We ran hybrid DFT (HSE06) on a vacant oxygen site adjacent to a lanthanum-on-zirconium substitution in monoclinic ZrO₂ (charge -2, spin 1/2, on the O site with 3 Zr at a mean 2.09 Å, about C1 symmetry, nucleus: Zr with 7 O at 2.11 to 2.26 Å, 3.27 Å from the atom with the most spin) (remark: hardly checked against measurements for such a metal; much of the isotropic part may be the PAW potential's error; the isotropic part is numerically unsure by about 3 MHz; the orbital term is left out, and may be large; the isotropic part lacks core polarization) and found that its a_iso(⁹¹Zr) is 26.6 MHz.